* trinickel silicide [Pm-3m, no. 221], Sn diffusion via vacancies, starting from Sn on Ni's site and a vacancy of Ni, whose lowest pair has Sn moved to Si's site: DFT (r2SCAN) Bader charge of Sn (at the transition state) 0.50 e, magnetic moment of Sn (at the transition state) 0 μB, relaxation volume (at the transition state) 10.1 Å³, shortest Sn-Ni distance (at the transition state) 2.46 Å, shortest Sn-Si distance (at the transition state) 2.64 Å
* O vacancy with added Cl near the HfO2/Si(001) interface, 0.3 Å into the amorphous HfO2 from interface 1, the upper (001) face of Si against HfO2: hybrid DFT (HSE06) (remark: one site in one model; the defect moves or rebonds away from this site) net spin moment (charge state +1) 0.00 μB, length of the Cl atom's shortest bond, to Si (charge state +1) 2.164 Å, intrinsic atomic orbital (IAO) charge of the Cl atom (charge state +1) -0.23 e